Computed values

DFT (PBEsol) gives PtCu3 in Pm-3m (-1.2% uniaxial strain along [001]) (remark: doubtful) a ρab (phonon-limited, 300 K) of 3.493 μΩ cm, a phonon-limited resistivity along the c axis at room temperature of 3.370 μΩ cm, a total EPC strength λ of 0.143 and an electron MFP at room temperature of 28.48 nm. Measurements on unstrained PtCu3 (ordered L1_2, Pm-3m) find a resistivity of 2.7 μΩ cm (298 K, phonon part only, residual resistivity subtracted).